{"formula": "tetragonal Sc2Cu4Ga3Al", "sg": "P-4m2", "case": "Mn substituting for Cu (site 1 of 3), 1 in 16", "xc": "MACE-MPA-0 (machine-learned potential)", "substitution energy [eV]": 0.31}
{"formula": "monoclinic La2Ni2Ga", "sg": "C2/c", "case": "Zn substituting for Ga, 1 in 6", "xc": "PET-OMat-S (machine-learned potential)", "substitution energy [eV]": 0.58}
{"formula": "hexagonal YbAuSb(10-10)", "sg": "P63mc", "case": "8.1 Å film", "xc": "SCAN+rVV10", "remark": "doubtful: it includes the strain energy of another functional's geometry", "surface energy [J/m²]": 1.19}
{"formula": "InAl3P3As", "sg": "Pmm2", "xc": "evGW@r2SCAN", "computed widest gap near the Fermi level [eV]": 2.135, "computed gap between filled and empty levels [eV]": 2.135}
{"formula": "B1 TaC", "xc": "DFT (PBEsol)", "computed band gap [eV]": 0.00}
{"formula": "tetragonal rutile VO2", "case": "Ge substituting for O, 1 in 16", "xc": "DFT (PBEsol)", "remark": "doubtful: the cell isn't fully relaxed", "substitution energy [eV]": 4.46}
{"formula": "hexagonal Ca2RhIn3", "sg": "P63/mmc", "case": "neutral Ca monovacancy, 36-atom cell", "xc": "r2SCAN meta-GGA", "mean outward shift of the defect site's first shell of neighbours [Å]": -0.026, "largest shift of a host atom [Å]": 0.176}
{"formula": "perovskite YRuO3(100)", "case": "11.6 Å film", "xc": "vdW-DF-C09", "net moment [μB per atom]": 0.05}
{"formula": "triclinic Sr2B2S5", "sg": "P1", "xc": "r2SCAN meta-GGA", "computed widest gap near the Fermi level [eV]": 3.047, "computed gap between filled and empty levels [eV]": 3.047}
{"formula": "A15 Nb3Si", "sg": "Pm-3n", "case": "vanadium substituting for Nb, 1 in 24", "xc": "r2SCAN-L", "density of states within about 0.4 eV of the Fermi level [states/eV per atom]": 1.089}
{"formula": "ZrFe10Si2", "sg": "C2/m", "case": "Sn substituting for Si, 1 in 4", "xc": "HSEsol", "density of states within about 0.4 eV of the Fermi level [states/eV per atom]": 0.374, "spin polarisation near the Fermi level [%]": -21.76, "net spin moment of the cell [μB]": 51.16, "largest spin moment on one atom [μB]": 3.054}
{"formula": "tetragonal MgY4Te5(100)", "sg": "I4/m", "case": "9.6 Å film", "xc": "DFT-LDA", "density of states within about 0.2 eV of the Fermi level [states/eV per atom]": 0.585}
{"formula": "tetragonal DyMn2Ge2(100)", "sg": "I4/mmm", "case": "3.9 Å film", "xc": "PBEsol+SOC", "work function [eV]": 4.21}
{"formula": "lanthanum iron garnet (La3Fe5O12)", "xc": "r2SCAN+rVV10", "largest spin moment on one atom [μB]": 4.146}
{"formula": "rhombohedral Mn3PtS8", "sg": "R-3m", "xc": "r2SCAN meta-GGA", "net moment [μB per atom]": 0.75}
{"formula": "monoclinic CuAg3Cd2Ge2S4Se4", "sg": "C2", "xc": "PBEsol+D3", "remark": "doubtful: it includes the strain energy of another functional's geometry", "energy of formation [eV per atom]": -0.30}
{"formula": "tetragonal ScPd7Ga2", "sg": "I4/mmm", "xc": "HSE06 hybrid DFT", "computed band gap [eV]": 0.00}
{"formula": "rhombohedral Ti3CrN4(11-20)", "sg": "R-3m", "case": "7.4 Å film", "xc": "DFT (PBEsol)", "remark": "doubtful", "net moment [μB per atom]": 0.04}
{"formula": "SnGeSi2O8", "sg": "P-4", "case": "neutral Sn vacancy, 48-atom cell, from the pure elements", "xc": "HSE06 hybrid DFT", "remark": "doubtful: it includes the strain energy of another functional's geometry", "defect formation energy [eV]": 9.33}
{"formula": "tetragonal MgZr3Co2(101)", "sg": "P4/mmm", "case": "11.8 Å film", "xc": "DFT (PBEsol)", "surface energy [J/m²]": 1.78}
{"formula": "Mg3ZnGe2O8", "sg": "R-3m", "xc": "DFT (PBEsol)", "transverse speed of sound in a polycrystal [km/s]": 4.393, "elastic Debye temperature [K]": 672.7}
{"formula": "monoclinic Zr7TaC4N4", "sg": "Pm", "xc": "HSEsol", "density of states within about 0.4 eV of the Fermi level [states/eV per atom]": 0.235}
{"formula": "rhombohedral Hf2Ti3Al2C3", "sg": "R3m", "case": "N substituting for C (next to 6 Hf), 1 in 12", "xc": "SOGGA11", "density of states within about 0.4 eV of the Fermi level [states/eV per atom]": 0.338}
{"formula": "cubic PtS2(001)", "sg": "Fd-3m", "case": "12.5 Å film", "xc": "HISS+SOC", "remark": "doubtful: it includes the strain energy of another functional's geometry", "surface energy [J/m²]": 0.99}
{"formula": "orthorhombic MnCo2(001)", "sg": "Cmcm", "case": "3.9 Å film", "xc": "vdW-DF2", "net moment [μB per atom]": 0.75}
{"formula": "monoclinic AuAlS2(001)", "sg": "C2/c", "case": "11.7 Å film", "xc": "mTASK", "computed smallest direct gap [eV]": 3.240}
{"formula": "rhombohedral CsRbAuCl(11-20)", "sg": "R3m", "case": "12.0 Å film", "xc": "HSE06 hybrid DFT", "computed smallest direct gap [eV]": 3.134}
{"formula": "triclinic CaAu10Ag2", "sg": "P-1", "case": "Mg substituting for Ag, 1 in 4", "xc": "DFT (PBEsol)", "substitution energy [eV]": -1.26}
{"formula": "orthorhombic ZrPdSn(010)", "sg": "Pnma", "case": "4.5 Å film", "xc": "DFT (PBEsol)", "mean distance to the nearest neighbour [Å]": 2.755, "distance between the film's outermost nuclei [Å]": 2.984, "shortest distance between two atoms [Å]": 2.741}
{"formula": "Ti3Pt5", "sg": "P4/mmm", "case": "(110) surface, 7.0 Å film", "xc": "HSE06 hybrid DFT", "remark": "doubtful: it includes the strain energy of another functional's geometry", "surface energy [J/m²]": 1.63}
{"formula": "monoclinic Pt2AuZn6(100)", "sg": "C2/m", "case": "8.1 Å film", "xc": "HSE06 hybrid DFT", "work function [eV]": 4.37}
{"formula": "hexagonal Y4As3Te", "sg": "P63/mmc", "case": "I substituting for Te, 1 in 6", "xc": "DFT (PBEsol)", "density of states within about 0.4 eV of the Fermi level [states/eV per atom]": 0.279}